- GeMgO4Zn in Cm: r2SCAN meta-GGA average volume per atom 12 Å^3/atom